According to r²SCAN+rVV10, Mg2BiN (space group R-3m, rhombohedral) has a formation energy from the elements of -0.66 eV/atom.

At the r2SCAN level, Li8Hg (space group I4/mmm, tetragonal) shows a formation energy from the elements of -0.13 eV/atom.

According to r2SCAN, Cu10Sn3 (space group P63/m) has a formation energy from the elements of 0.03 eV/atom.

At the r²SCAN+rVV10 level, Sc2Ge2O7 (space group Fd-3m, cubic) shows a formation energy from the elements of -2.85 eV/atom.

According to r2SCAN, Sc32NiSb31 (space group Im-3m, cubic) has a formation energy from the elements of -0.66 eV/atom.

At the r²SCAN+rVV10 level, Ba(N3)2 (space group P2_1/m, monoclinic) shows a formation energy from the elements of -0.29 eV/atom. In experiments on it, the formation enthalpy is -22 kJ/mol.

At the r2SCAN level, Bi16Ti15MoO56 (space group P-1, triclinic) shows a formation energy from the elements of -2.35 eV/atom.

According to r²SCAN+rVV10, RuIn32As7P24 (space group P1) has a formation energy from the elements of -0.29 eV/atom.

According to r2SCAN, Th31Hf (space group Pm-3m, cubic) has a formation energy from the elements of 0.02 eV/atom.

At the r2SCAN level, La4Ge2Sb (space group I-42d, tetragonal) shows a formation energy from the elements of -1.09 eV/atom.

At the r2SCAN level, Ta2Ni5 (space group Ibam, orthorhombic) shows a formation energy from the elements of -0.25 eV/atom.

At the r²SCAN+U+rVV10 level, MgMo2O4 (space group Fd-3m) shows a formation energy from the elements of -2.26 eV/atom.

According to r2SCAN, Hf2NbPb (space group P4/mmm, tetragonal) has a formation energy from the elements of -0.12 eV/atom.

According to r2SCAN, CaZn2Sb2 (space group P-3m1, trigonal) has a formation energy from the elements of -0.57 eV/atom.

At the r²SCAN+U level, CrGeSbO6 (space group P4_2nm, tetragonal) shows a formation energy from the elements of -1.97 eV/atom.

At the r2SCAN level, Ag2HgGeTe2S2 (space group P1, triclinic) shows a formation energy from the elements of -0.19 eV/atom.

According to r²SCANh, Ba2Cu2O3 (space group C2/m) has a formation energy from the elements of -1.86 eV/atom.

According to r2SCAN, MnFe3Al2 (space group Cmmm, orthorhombic) has a formation energy from the elements of -0.17 eV/atom.

According to r²SCAN+rVV10, ScNbTe5 (space group P2_1/m, monoclinic) has a formation energy from the elements of -0.74 eV/atom.

According to r²SCAN+rVV10, ordered CdSn0.5Ge0.5As2 (space group I-4, tetragonal) has a formation energy from the elements of -0.15 eV/atom.

At the r²SCAN+rVV10 level, 2H-ZnS shows a formation energy from the elements of -0.97 eV/atom. Measurements on ZnS (phase not stated) find a formation enthalpy of -205.98 kJ/mol (298.15 K).

At the PBEsol level, Mo3Co3N (space group Fd-3m, cubic) shows a formation energy from the elements of -0.23 eV/atom.

At the vdW-DF-cx level, Ca18Ga17BSe18S27 (space group P3m1) shows a formation energy from the elements of -1.31 eV/atom.

According to r2SCAN, Dy3Co3Cu (space group Cmcm, orthorhombic) has a formation energy from the elements of -0.16 eV/atom.